Simulation summary

With PBEsol+DMFT, we obtain for Al replacing Ni in tetragonal TiNiAg [I4mm] (1 of 9 replaced) a largest lasting magnetic moment of any d shell in the paramagnetic regime of 0.163 μ_B and a highest instantaneous on-site magnetic moment of the d electrons of 1.658 μ_B.
Calculations on Al substituting for Cu in CuMoO4-III [P-1] (1 in 4) with BEEF-vdW (remark: not the ground state; doubtful: it includes the strain energy of another functional's geometry) yield a substitution energy E_sub of -6.1 eV.
With MS1, we obtain for Hg replacing Al in orthorhombic LiAlSi2O6 [C222] (1 of 4 replaced) a calculated largest spacing between adjacent energy levels near the Fermi level of 3.614 eV and a calculated energy gap between occupied and unoccupied states of 0.604 eV.
With HISS, we obtain for rhombohedral Mn2ZnC [R-3m] a calculated Eg of 0.0 eV.